{"compound": "Nb2O5 glass", "system": "one Ne atom, at the migration bottleneck of one glass model, inside a ring with 5 Nb and 5 O members, centred 2.02 Å from the nearest atom before gas insertion, tightest contact 2.32 Å from guest Ne to host O", "method": "PBE0-D3(BJ) on r²SCAN+rVV10 geometries", "remark": "not checked against measurements; a learned potential made the glass; the top is approximate, as no saddle converged", "barrier to permeation (highest point of the easiest path through the glass, relative to the free gas) [eV]": 1.21, "barrier to diffusion (highest point of the easiest path through the glass, relative to the lowest site) [eV]": 1.16}
{"compound": "amorphous HfO2", "system": "one He atom, at one cell's bottleneck, in a ring of 3 Hf and 3 O atoms, centred 1.62 Å from the nearest atom of the undisturbed glass, closest contact He to O 1.94 Å", "method": "rev-vdW-DF2 on r²SCAN+rVV10 geometries", "remark": "not checked against measurements; a learned potential made the glass", "barrier to permeation (highest point of the easiest path through the glass, relative to the free gas) [eV]": 2.25, "barrier to diffusion (highest point of the easiest path through the glass, relative to the lowest site) [eV]": 1.57}
{"compound": "OSG network (SiCOH) of composition Si27C18O45H54 with 1.5 silicon atoms per CH3 group", "system": "one CO molecule, at the bottleneck of one simulation cell, centered 1.86 Å from the nearest atom of the unperturbed glass, shortest guest–host contact O···H 2.24 Å", "method": "PBE0-D3(BJ) on r²SCAN+rVV10 geometries", "remark": "not checked against measurements; the glass is a bond-switching model", "barrier to permeation (highest point of the easiest path through the glass, relative to the free gas) [eV]": 0.48, "barrier to diffusion (highest point of the easiest path through the glass, relative to the lowest site) [eV]": 0.68}
{"compound": "amorphous SiCN:H dielectric whose H atomic fraction is 39% (represented by Si36N22C28H54)", "system": "one NO molecule", "method": "rev-vdW-DF2 on r²SCAN+rVV10 geometries", "remark": "not checked against measurements; the glass is a bond-switching model; the search can miss sites where the gas takes an electron or reacts; in some cells the barrier is only a lower bound for its path, or the top is approximate, as no saddle converged", "barrier to permeation (highest point of the easiest path through the glass, relative to the free gas, median over 5 cells) [eV]": 0.26, "barrier to diffusion (highest point of the easiest path through the glass, relative to the lowest site, median over 5 cells) [eV]": 0.55}
{"compound": "amorphous SiOCN with 11% H (modelled as Si40O40N18C10H14)", "system": "one N2 molecule, at one cell's bottleneck, in a ring of 11 Si, 2 C, 2 N and 7 O atoms, centred 2.24 Å from the nearest atom of the undisturbed glass, closest contact N to H 2.41 Å", "method": "PBE0-D3(BJ) on r²SCAN+rVV10 geometries", "remark": "not checked against measurements; the glass is a bond-switching model; for the intact gas, which may also react with the glass", "barrier to permeation (highest point of the easiest path through the glass, relative to the free gas) [eV]": 0.18, "barrier to diffusion (highest point of the easiest path through the glass, relative to the lowest site) [eV]": 0.48}
{"compound": "Si28B24N54C8H10 model of amorphous SiBCN with 8 at.% hydrogen", "system": "one Ne atom, at the diffusion bottleneck of one supercell, ring containing 6 Si, 3 B, 2 C and 7 N, centred 1.53 Å from the nearest atom of the undistorted network, closest approach Ne···H 1.89 Å", "method": "rev-vdW-DF2 on r²SCAN+rVV10 geometries", "remark": "not checked against measurements; the glass is a bond-switching model", "barrier to permeation (highest point of the easiest path through the glass, relative to the free gas) [eV]": 0.54, "barrier to diffusion (highest point of the easiest path through the glass, relative to the lowest site) [eV]": 0.63}
{"compound": "bond-switch-generated a-SiO2 of normal density", "system": "one Kr atom, at the migration bottleneck of one glass model, inside a ring with 7 Si and 7 O members, centred 2.22 Å from the nearest atom before gas insertion, tightest contact 2.69 Å from guest Kr to host O", "method": "rev-vdW-DF2 on r²SCAN+rVV10 geometries", "remark": "the same calculation in r2SCAN+rVV10 missed its lab check on average over such films; the glass is a bond-switching model", "barrier to permeation (highest point of the easiest path through the glass, relative to the free gas) [eV]": 2.07, "barrier to diffusion (highest point of the easiest path through the glass, relative to the lowest site) [eV]": 2.37}
{"compound": "hydrogenated amorphous silicon carbide (a-SiC:H, 42 at.% H, Si40C44H60 cell)", "system": "one NO molecule, at the bottleneck of one simulation cell, centered 1.54 Å from the nearest atom of the unperturbed glass, shortest guest–host contact O···H 1.98 Å", "method": "r²SCAN on r²SCAN+rVV10 geometries", "remark": "not checked against measurements; the glass is a bond-switching model; the search can miss sites where the gas takes an electron or reacts; for the intact gas, which may also react with the glass", "barrier to permeation (highest point of the easiest path through the glass, relative to the free gas) [eV]": 1.82, "barrier to diffusion (highest point of the easiest path through the glass, relative to the lowest site) [eV]": 1.57}